We ran DFT-HSE06 on rhombohedral Na3MnIn3Cl8 (space group R-3m) and found that its highest Mn on-site moment magnitude within atom-centered spheres is 4.52 μB.

We ran DFT-HSE06 on tetragonal MnAs2O4 (space group P42/mbc) and found that its highest Mn on-site moment magnitude within atom-centered spheres is 4.18 μB.